Computed values

Al4P2AsSb (space group Amm2, no. 38), +1.5% biaxial strain in the (001) plane; MGGAC; computed energy gap 1.41 eV
ZnAl2SeTe3 (space group P1), -2.25% uniaxial strain along [001], other dimensions held; RS-DDH; computed energy gap 2.54 eV
ScInN2 (space group R-3m, no. 166), at 4 GPa; DFT-HSE06; computed energy gap 3.13 eV
CsNaCdSnS4 (space group I-4); MS0; computed energy gap 2.44 eV